* beta-bismuth tetratitanate, (110) surface: r2SCAN surface energy 0.65 J/m2
* TiK₃S₃ (Cmce, no. 64), (111) surface: r2SCAN surface energy 0.34 J/m2
* Ba₂₃HgSb₈B₈O₂₄ (P3m1, no. 156), (011̄2) surface: r2SCAN (remark: may be polar) surface energy 0.62 J/m2
* NaRhS2 (R-3m), (10-14) surface: r2SCAN surface energy 0.64 J/m2
* SnCeRbSe₄ (P4/nbm, no. 125), (100) surface: r2SCAN surface energy 0.16 J/m2
* Ta₄Zn₃O₁₃ (P1̄, no. 2), (001) surface: r2SCAN surface energy 1.07 J/m2
* manganese aluminum oxide spinel, (100) surface: r²SCAN+U surface energy 1.50 J/m2
* Ga₂Zn₂S₅ (P1, no. 1), (112) surface: r2SCAN surface energy 0.59 J/m2
* ThZr2 (P6/mmm), (0001) surface: r²SCAN+rVV10 surface energy 1.82 J/m2
* CaNiAs2 (Cmcm), (001) surface, no spin: r2SCAN surface energy 0.59 J/m2
* Hf₃GeSi₅ (F222, no. 22), (101) surface: r2SCAN surface energy 1.74 J/m2
* MoTa₆PdLa₈O₃₂ (P1, no. 1), (011) surface: r2SCAN surface energy 1.17 J/m2
* TaMg₂N₃ (C2/m, no. 12), (101̄) surface: r2SCAN surface energy 1.26 J/m2
* Mn3(AsO4)2 (P4332), (211) surface: r²SCAN+U (remark: may be polar) surface energy 1.02 J/m2
* CoNi2PtSi8 (P4/mmm), (111) surface, no spin: r2SCAN surface energy 1.15 J/m2
* Ti₇C₆ (R3̄, no. 148), (022̄1) surface: r2SCAN surface energy 2.54 J/m2